First-principles data

Within DFT-LDA, a two-dimensional crystal of Tl$_2$PbGeTe$_2$ (remark: doubtful: it includes the strain energy of another functional's geometry) is found to have an energy of formation of 0.13 eV/atom.

platinum was studied in r2SCAN meta-GGA (remark: doubtful), where its density of states within about 0.4 eV of the Fermi level equals 1.466 states/eV per atom.

Within DFT (PBEsol), PtNiZr$_2$Ge$_2$ [P$\bar{4}$m2] (2 + 2 superlattice) is found to have a volume of 17.9 Å³/atom.

Within DFT (PBEsol), Ga$_3$As$_2$Sb [I$\bar{4}$m2] is found to have a volume of 25.0 Å³/atom.